Computed values

gadolinium molybdate (P-42_1m, #113); SCAN+rVV10; largest on-site spin moment 6.826 μ_B
Tl2ZnSiTe4 (I-42m, #121); GGA-PBEsol (remark: doubtful: the gap is so narrow that the bands may be inverted); CBM effective mass 0.36 mₑ
(1 0 0)-oriented Cd2Zn3Se5 surface (I-4m2, #119), 4.1 Å film; r²SCAN; E_surf 0.32 J/m2
δ-FeAl3Si2 (Pbcn, #60), Co replacing Fe (CoFe), 1 in 4; DFT-LDA; substitutional energy 0.07 eV